{"compound": "trigonal Ba2TeCl2", "space_group": "P-3m1, No. 164", "method": "r2SCAN+rVV10", "calculated least direct gap [eV]": 3.50, "calculated band gap with spin-orbit coupling [eV]": 3.00}
{"compound": "Mg3Ir2H12", "space_group": "Cm", "method": "r2SCAN", "mean Bader charge (Mg) [e]": 1.72, "mean Bader charge (Ir) [e]": -0.33, "mean Bader charge (H) [e]": -0.37}
{"compound": "triclinic C14H20AuNS", "space_group": "P-1, No. 2", "method": "r2SCAN+rVV10", "nearest neighbours (H–C) [Å]": 1.08, "nearest neighbours (N–C) [Å]": 1.16, "nearest neighbours (C–C) [Å]": 1.39, "nearest neighbours (C–S) [Å]": 1.77, "nearest neighbours (Au–C) [Å]": 1.95}
{"compound": "monoclinic Cd2PtPuO6", "space_group": "C2/m, No. 12", "method": "r2SCAN", "nearest neighbours (Pu–O) [Å]": 1.88, "nearest neighbours (Pt–O) [Å]": 1.99, "nearest neighbours (Cd–O) [Å]": 2.18}
{"compound": "hexagonal ordered Hf0.5Ti0.5As", "space_group": "P63mc, No. 186", "method": "r2SCAN", "states at the Fermi level [per eV per atom]": 0.39}
{"compound": "orthorhombic SrMg14VO16", "space_group": "Pmmm, No. 47", "method": "r2SCAN+U", "hole mass (along c) [m_e]": 18}
{"compound": "orthorhombic Pd3GeAs", "space_group": "Pmc21, No. 26", "method": "r2SCAN", "states at the Fermi level per eV per atom of its element (Pd 4d)": 0.23, "states at the Fermi level per eV per atom of its element (Ge 4s)": 0.069, "states at the Fermi level per eV per atom of its element (Ge 4p)": 0.33, "states at the Fermi level per eV per atom of its element (As 4s)": 0.044, "states at the Fermi level per eV per atom of its element (As 4p)": 0.54}
{"compound": "tetragonal CaCuCmO3Cl", "space_group": "P4/nmm, No. 129", "method": "HSE06", "calculated least direct gap [eV]": 2.95}
{"compound": "monoclinic Hf3Au2Zn4", "space_group": "C2/m, No. 12", "method": "r2SCAN", "plasma frequency [eV]": 4.32, "rms Fermi velocity [×10⁵ m/s]": 4.34, "resistivity times mean free path [×10⁻¹⁶ Ω m²]": 12.4, "lowest plasma frequency [eV]": 3.36, "highest plasma frequency [eV]": 5.58, "resistivity times mean free path along best axis [×10⁻¹⁶ Ω m²]": 7.49}
{"compound": "orthorhombic SrPd5Ge3", "space_group": "Cmcm, No. 63", "method": "r2SCAN", "unscreened plasma energy of free electrons [eV]": 3.32, "least unscreened plasma energy over polarisations [eV]": 2.89, "lowest plasmon [eV]": 13.29, "plasmonic quality −ε1/ε2 at 633 nm": 0.29, "sunlight absorbed by an opaque piece [%]": 39, "daylight through a 10 nm film [%]": 29}
{"compound": "orthorhombic Ba5P4", "space_group": "Cmce, No. 64", "method": "HSE06 + spin-orbit coupling", "electron mass in the lightest direction [m_e]": 1.3, "electron mass in the heaviest direction [m_e]": 7.8, "electron density of states mass [m_e]": 5.6, "effective density of conduction states at 300 K [per cm³]": 3.3e+20, "hole mass [m_e]": 0.81, "hole mass in the lightest direction [m_e]": 0.44}
{"compound": "tetragonal Ta4W", "space_group": "I4/m, No. 87", "method": "r2SCAN", "nearest neighbours (Ta–W) [Å]": 2.78}